Q: What does optB88-vdW give for a neutral Se vacancy (next to 1 Sn and 2 Ti) in a sheet of TiSn2Pt2Se10 (30-atom cell)?
A: The work function is 4.98 eV.

Task: estimate the HISS result for a (001)-oriented surface of Ag2Te3 (Immm) (14.9 Å film).
Answer: work function 5.30 eV

Q: What does rev-vdW-DF2 give for the (100) surface of Cd2Hg2ZnS5 (I-4m2) (8.1 Å film)?
A: The ionization energy is 5.87 eV.

Q: What does r2SCAN give for a (110)-oriented surface of ordered FrBr0.4I0.6 (C2/m) (5.1 Å film)?
A: The computed smallest direct gap is 3.873 eV.

Task: estimate the vdW-DF result for MoNiAl10 (R-3).
Answer: density of states within about 0.4 eV of the Fermi level 0.497 states/eV per atom

Task: estimate the r2SCAN result for a neutral native lithium interstitial (Li_i) in NaLiY2F8 (Cmcm) (24-atom cell) (remark: doubtful: two programs disagree under PBEsol).
Answer: net spin moment of the cell 1 μB

Q: What does N12 give for Pb substituting for Al in Zr3CuAl3Si2 (P31m) (1 in 9)?
A: The density of states within about 0.4 eV of the Fermi level is 0.431 states/eV per atom.

Task: estimate the GAM result for MAX-phase V2GaC.
Answer: density of states within about 0.4 eV of the Fermi level 0.561 states/eV per atom

Q: What does PBEsol give for a neutral vacant arsenic site (VAs) (site 3 of 3) in Ca2NbNi3As4 (P-4m2) (30-atom cell)?
A: The density of states within about 0.4 eV of the Fermi level is 0.568 states/eV per atom.

Task: estimate the HSE06 result for AgRh3NiPt4 (Fmm2) (remark: doubtful).
Answer: formation energy -0.05 eV/atom

Q: What does HSE06 give for neutral potassium at an interstitial site (K_i) in Cu3AsS4 (P-43m) (32-atom cell)?
A: The density of states within about 0.4 eV of the Fermi level is 0.226 states/eV per atom.

Task: estimate the r2SCAN result for a scandium substitutional on tantalum (ScTa) in Ta2W3Mo2 (C2/m) (25% Sc).
Answer: lattice constant a 9.630 Å, lattice constant b 4.511 Å, lattice constant c 5.326 Å, mean distance from the doped site to its 14 nearest neighbours 2.966 Å and change in volume per atom 0.651 %

Task: estimate the r2SCAN+D3(BJ) result for a two-dimensional (2D) nanosheet of Nb2TiSe6 (C2/m) (1 layer).
Answer: cleavage energy 0.47 J/m2

Task: estimate the r2SCAN+D3(BJ)-ATM result for Ag2ZnSi2 (C2/m).
Answer: density of states within about 0.4 eV of the Fermi level 0.300 states/eV per atom

Q: What does HSE06 give for a rhodium substitutional on magnesium (RhMg) in antifluorite magnesium germanide (Fm-3m) (6.25% Rh) (remark: doubtful)?
A: The net spin moment of the cell is 0.250 μB and the largest spin moment on one atom is 0.148 μB.

Q: What does r2SCAN give for WRu2Ga (P4/mmm)?
A: The volume is 14.1 Å³/atom.

Q: What does MS0 give for a neutral vacant tellurium site (VTe) (site 2 of 6) in HfZrPtTe6 (P3m1) (36-atom cell, from the pure elements) (remark: doubtful: it includes the strain energy of another functional's geometry)?
A: The formation energy is 2.89 eV.

Q: What does r2SCAN give for a bismuth substitutional on magnesium (BiMg) (site 1 of 3) in Mg3Sc2SiO8 (Cm) (1 in 6)?
A: The computed widest gap near the Fermi level is 2.562 eV and the computed gap between filled and empty levels is 0.985 eV.

Task: estimate the PBEsol result for neutral lithium at an interstitial site (Li_i) in ScWF6 (Fm-3m) (32-atom cell, from the pure elements).
Answer: formation energy 0.57 eV

Task: estimate the WC result for a (100) slab of ZrAuCu (about 8 Å thick, with Pt for the outermost Au).
Answer: density of states within about 0.2 eV of the Fermi level 0.897 states/eV per atom, spin polarisation near the Fermi level 0.91 % and largest spin moment on one atom 0.046 μB

Q: What does r2SCAN give for a (10-10)-oriented surface of TaWCo4 (P63mc) (8.1 Å film)?
A: The work function is 4.42 eV.

Q: What does vdW-DF3-opt1 give for a (001) film of InSn2 (about 7 Å thick, with Sb for the outermost Sn) (remark: doubtful)?
A: The density of states within about 0.2 eV of the Fermi level is 0.798 states/eV per atom.

Q: What does r2SCAN give for PtGaAl4 (Fddd) (remark: doubtful)?
A: The density of states within about 0.4 eV of the Fermi level is 0.232 states/eV per atom.

Q: What does PBEsol give for a tungsten substitutional on germanium (WGe) in germanium diselenide (I-42d) (1 in 10)?
A: The computed gap between filled and empty levels is 0.508 eV.